Relaxed structures from a DFT study of S on Nb's site at the 1/2⟨111⟩ edge dislocation in Nb (Im-3m)

They can include metastable forms and reference structures, such as a clean host or a free molecule. Learned potentials proposed many of the starting structures, and made any amorphous part.

The defect in the perfect supercell (Nb215S), relaxed in PBEsol with the first 40 atoms held:
216
Lattice="22.6749 0 0 11.3375 20.8283 4.0084 0 0 8.0168" pbc="T T T"
Nb 14.172 0 0
Nb 15.117 0 2.672
Nb 15.117 9.257 2.672
Nb 9.448 13.886 2.672
Nb 12.282 13.886 2.672
Nb 15.117 13.886 2.672
Nb 17.951 13.886 2.672
Nb 14.172 2.314 4.008
Nb 14.172 6.943 4.008
Nb 14.172 11.571 4.008
Nb 22.675 16.2 4.008
Nb 25.509 16.2 4.008
Nb 28.344 16.2 4.008
Nb 13.227 0 5.345
Nb 13.227 9.257 5.345
Nb 10.393 13.886 5.345
Nb 13.227 13.886 5.345
Nb 16.061 13.886 5.345
Nb 18.896 13.886 5.345
Nb 24.565 18.514 5.345
Nb 27.399 18.514 5.345
Nb 12.282 11.571 6.681
Nb 15.117 11.571 6.681
Nb 20.785 16.2 6.681
Nb 23.62 16.2 6.681
Nb 26.454 16.2 6.681
Nb 29.288 16.2 6.681
Nb 14.172 9.257 8.017
Nb 11.338 13.886 8.017
Nb 14.172 13.886 8.017
Nb 17.006 13.886 8.017
Nb 25.509 18.514 8.017
Nb 13.227 11.571 9.353
Nb 16.061 11.571 9.353
Nb 21.73 16.2 9.353
Nb 24.565 16.2 9.353
Nb 27.399 16.2 9.353
Nb 30.233 16.2 9.353
Nb 23.62 18.514 10.689
Nb 26.454 18.514 10.689
Nb 8.495 0.004 0.008
Nb 11.335 -0.001 0.003
Nb 7.565 2.33 1.349
Nb 10.391 2.307 1.349
Nb 13.227 2.314 1.338
Nb 16.059 2.309 1.332
Nb 18.885 2.314 1.32
Nb 21.725 2.322 1.308
Nb 1.928 2.394 1.29
Nb 13.225 6.944 1.339
Nb 4.775 2.296 1.374
Nb 7.563 6.923 1.351
Nb 10.389 6.949 1.35
Nb 4.771 6.957 1.376
Nb 3.782 4.628 2.616
Nb 20.77 4.63 2.636
Nb 23.597 4.628 2.613
Nb 0.95 0.018 2.672
Nb 3.767 0.031 2.67
Nb 6.617 0.002 2.686
Nb 12.277 -0.001 2.675
Nb 20.797 0.004 2.657
Nb 6.613 4.627 2.692
Nb 9.454 4.628 2.688
Nb 12.284 4.629 2.679
Nb 15.114 4.629 2.669
Nb 17.939 4.63 2.67
Nb 23.625 9.239 2.672
Nb 26.44 9.226 2.674
Nb 6.613 9.251 2.686
Nb 9.444 9.259 2.685
Nb 12.276 9.258 2.676
Nb 17.957 9.263 2.663
Nb 20.795 9.255 2.659
Nb 20.79 13.885 2.673
Nb 23.623 13.878 2.676
Nb 29.283 13.882 2.672
Nb 2.841 2.348 3.983
Nb 5.652 2.334 4.041
Nb 8.498 2.316 4.026
Nb 11.337 2.314 4.019
Nb 17.003 2.308 4
Nb 19.841 2.314 3.987
Nb 22.692 2.332 3.968
Nb 5.652 6.921 4.044
Nb 8.496 6.939 4.029
Nb 11.335 6.943 4.019
Nb 17.001 6.95 4
Nb 19.84 6.946 3.988
Nb 22.691 6.928 3.968
Nb 25.513 6.908 3.984
Nb 8.494 11.57 4.01
Nb 11.334 11.572 4.012
Nb 17.009 11.575 4.005
Nb 19.852 11.572 4.005
Nb 22.683 11.561 4.011
Nb 25.508 11.55 4.011
Nb 28.336 11.566 4.011
Nb 11.343 16.208 4.012
Nb 14.169 16.21 4.008
Nb 16.999 16.206 4.007
Nb 19.835 16.205 4.01
Nb 31.184 16.204 4.009
Nb 4.724 0.018 5.344
Nb 21.747 0.017 5.335
Nb 1.903 0.051 5.349
Nb 4.738 4.629 5.337
Nb 13.227 4.629 5.349
Nb 16.058 4.628 5.339
Nb 18.879 4.629 5.327
Nb 21.706 4.63 5.296
Nb 24.567 4.632 5.269
Nb 21.745 9.245 5.335
Nb 27.398 9.241 5.346
Nb 16.065 9.261 5.34
Nb 18.904 9.263 5.333
Nb 7.556 13.886 5.345
Nb 21.736 13.881 5.348
Nb 24.567 13.877 5.348
Nb 27.396 13.877 5.341
Nb 10.403 18.526 5.341
Nb 13.229 18.539 5.346
Nb 16.056 18.533 5.344
Nb 18.891 18.514 5.347
Nb 21.728 18.513 5.346
Nb 30.242 18.514 5.339
Nb 7.553 0.003 5.355
Nb 10.389 -0.002 5.35
Nb 7.551 4.628 5.384
Nb 10.393 4.627 5.353
Nb 24.578 9.206 5.351
Nb 7.55 9.253 5.356
Nb 10.387 9.257 5.353
Nb 6.599 2.327 6.704
Nb 9.448 2.316 6.692
Nb 12.284 2.312 6.686
Nb 15.117 2.311 6.678
Nb 17.948 2.303 6.664
Nb 20.786 2.324 6.658
Nb 3.77 2.407 6.723
Nb 23.623 2.368 6.655
Nb 3.765 6.851 6.726
Nb 6.596 6.927 6.707
Nb 9.448 6.937 6.694
Nb 12.282 6.944 6.686
Nb 15.115 6.946 6.679
Nb 20.783 6.939 6.657
Nb 23.616 6.896 6.654
Nb 17.948 6.955 6.665
Nb 23.63 11.543 6.683
Nb 26.45 11.547 6.681
Nb 6.605 11.563 6.685
Nb 9.444 11.571 6.683
Nb 17.958 11.572 6.678
Nb 20.8 11.566 6.678
Nb 9.453 16.201 6.682
Nb 12.286 16.209 6.686
Nb 15.114 16.207 6.678
Nb 17.947 16.2 6.679
Nb 20.785 20.824 6.691
Nb 29.296 20.826 6.67
S 25.145 4.618 7.769
Nb 0.023 0.043 8.01
Nb 5.657 0.024 8.013
Nb 19.856 0.006 8.003
Nb 2.837 0.064 8.016
Nb 8.509 4.627 8.04
Nb 11.336 4.628 8.023
Nb 14.168 4.629 8.017
Nb 16.996 4.63 8.01
Nb 19.787 4.631 7.991
Nb 22.606 4.634 7.981
Nb 5.656 9.232 8.013
Nb 22.7 9.216 8.01
Nb 25.514 9.194 8.018
Nb 8.491 9.25 8.025
Nb 11.331 9.258 8.021
Nb 17.008 9.263 8.011
Nb 19.852 9.256 8.003
Nb 8.498 13.883 8.018
Nb 19.846 13.881 8.016
Nb 22.681 13.878 8.021
Nb 25.508 13.876 8.016
Nb 28.336 13.88 8.015
Nb 11.35 18.528 8.019
Nb 14.174 18.537 8.018
Nb 17.002 18.518 8.019
Nb 19.832 18.515 8.018
Nb 22.673 18.512 8.02
Nb 28.347 18.513 8.013
Nb 31.19 18.516 8.012
Nb 5.635 4.623 8.051
Nb 16.058 6.95 9.349
Nb 18.886 6.948 9.338
Nb 21.725 6.939 9.327
Nb 24.598 6.859 9.306
Nb 18.905 11.572 9.349
Nb 21.743 11.557 9.347
Nb 16.059 16.209 9.349
Nb 27.403 20.825 9.348
Nb 30.243 20.825 9.34
Nb 24.566 11.546 9.353
Nb 7.553 11.571 9.357
Nb 10.389 11.571 9.356
Nb 27.393 11.552 9.354
Nb 10.399 16.208 9.354
Nb 13.231 16.208 9.357
Nb 18.893 16.2 9.354
Nb 26.45 13.88 10.686
Nb 12.292 18.543 10.693
Nb 15.112 18.54 10.688
Nb 17.943 18.524 10.694
Nb 20.782 18.513 10.69
Nb 29.296 18.514 10.684
Nb 32.136 18.521 10.685
Nb 28.347 20.823 12.018
